Calculations on the WCl₃(OH) + Cl⁺ + 2e⁻ channel in the electron ionization of gas-phase WCl₄(OH) with CCSD(T)//ωB97X-D3(BJ) (remark: not checked against measurements) yield a thermochemical threshold energy at 0 K of 16.06 eV.
With r2SCAN-D4/SMD//B3LYP-D4, we obtain for the aqueous-phase oxidation of the silicon–germanium bond in SiH₃-GeH₃ (a model cluster for SiGe) using H₂O₂ as the oxidant along with HCl (3 further explicit waters, etchant at 1 mol/L, its parts already together, one-step oxidation) (remark: this method missed its lab check) a Gibbs energy of the reactant complex relative to the separated reactants (25 °C) of 30.1 kJ/mol, a Gibbs energy of the transition state relative to the separated reactants (Si-O forms, Ge-O forms, Si-Ge breaks, O-O breaks and 2 H transfers, 25 °C) of 97.5 kJ/mol and a Gibbs energy of the product complex relative to the separated reactants (25 °C) of -402.1 kJ/mol.
With PBEsol, we obtain for the band of the Ru-C stretch of CH bonded to two C and Ru (mixed with the skeletal bend at C bonded to three C and Ru; skeletal bend at Ru bonded to five C and two O; one mode per cell) at the reacting site after the step O-H* + Ru(EtCp)(dmpd) → O-Ru(dmpd)* + EtCpH (dmpd = 2,4-dimethylpentadienyl) on α-cristobalite SiO2(101) with 4.9 single silanols per nm² (1.6 nm² cell) (remark: not checked against measurements; the product may have lower forms) an infrared intensity (per cell, field normal to the surface) of 0.0 km/mol.
Calculations on polar orthorhombic (Pca21) ZrO2 with N on 3.12% of the anion sites and compensating vacancies on 1.56% of the O sites ((111) film at +2% biaxial strain, Zr32O61N2 cell, uniform polarization reversal through the tetragonal structure) with r2SCAN+rVV10 (remark: the tetragonal structure is distorted) yield a mean travel of the anions relative to the cations of 0.481 Å and an effective charge of an anion over its travel of -1.98 e.
With r2SCAN+rVV10, we obtain for a 6-atom Zn cluster on θ-TaN(0001) with a full layer of NH in the sites of the next N (lowest form found, unreacted with the surface) (remark: this method missed its lab check; the program warned about an electronic state; the slab's magnetism may be an artefact; an idealized termination) a binding energy per atom against isolated adatoms (positive if bound) of 0.60 eV, an energy per atom relative to the bulk metal of 0.88 eV and a binding energy per atom against free atoms (positive if bound) of 0.80 eV.
Calculations on the gas-phase ion-pair formation e⁻ + Ta(NtBu)(NMe2) → Ta(NtBu)⁻ + NMe2⁺ (rearranged) + e⁻ with B2GP-PLYP-D3(BJ)//ωB97X-D3(BJ) (remark: not checked against measurements; spin-contaminated) yield a thermochemical threshold energy at 0 K of 9.36 eV.
With r2SCAN, we obtain for Pt at the [11̄00](112̄1) STGB in hcp Ru (tilt axis [11̄00], boundary plane (112̄1)) (one solute atom per 0.84 nm²) (remark: only its sign was checked against measurements; the host has moments that may be an artifact) a Rice-Wang change in the work of separation per solute atom (negative if embrittling) (solute at its most stable site on either fracture surface) of -0.72 eV and a change in the work of separation per area (solute at its most stable site on either fracture surface) of -0.14 J/m².
Calculations on Zn-Si co-doped wurtzite GaN with 16.7% Zn and 16.7% Si on the cation sites ((0001) film at +2% biaxial strain, one quasi-random Ga32Zn8Si8N48 cell, uniform polarization reversal through the layered hexagonal structure) with r2SCAN+rVV10 yield a mean travel of the anions relative to the cations of 1.208 Å and an effective charge of an anion over its travel of -3.04 e.
Calculations on the band of the Si-H stretch of SiH bonded to three Si (one mode per cell) at the reacting site before the step N-H* + Hf(NEtMe)4 → N-Hf(NEtMe)3* + HNEtMe on Si(100)-(2×1), with one NH2 and one H on each dimer, and every NH2 on the same side of the row (1.2 nm² cell) with PBEsol yield a harmonic wavenumber of 2063 cm-1.
Calculations on W(CO)₆* on bixbyite Y₂O₃(111) fluorinated with 3.1 bridging F per nm² (coverage 0.52 per nm², intact) with RPBE-D3//r2SCAN+rVV10 (remark: not checked against measurements) yield an adsorption energy (negative if bound) of -0.35 eV.
With r2SCAN+rVV10//rev-vdW-DF2, we obtain for the reaction Ti(N(CH3)2)2Cl2* → Ti(N(CH3)2)2Cl* + Cl* on Si-terminated C54-TiSi2(111) precovered with 8.8 Cl per nm² (1.36 nm² cell) (remark: the same calculation in rev-vdW-DF2 missed its lab check on clean surfaces' barriers; the barrier may be too high, as the path starts above the reactants' lowest state; the saddle has no imaginary mode on a rigid slab; the surface itself rearranges; counts from the reactant's rearranged layer; the top may be too high, as its layer is in a higher form than the reactant's; the search may have missed a lower arrangement of the layer; may include a further rebuilding of the surface; it binds differently on the clean surface) an energy of the transition state less that on the clean surface, both relative to the gas of 2.40 eV.
With LAK on r2SCAN geometries, we obtain for an O atom (bonded to 3 Ga; 2.55 Å from the defect) at interstitial H (charge -1; as H on metal; nearest metals Zn at 1.7 Å, Ga at 1.7 Å, Ga at 2.7 Å, Zn at 2.8 Å and Zn at 3.1 Å) in amorphous oxide of Ga and Zn in the atomic ratio 1:2 (remark: such values missed their lab check; a learned potential made the glass; usually not the lowest form at this charge) a quadrupole coupling C_Q of ¹⁷O of 5.03 MHz.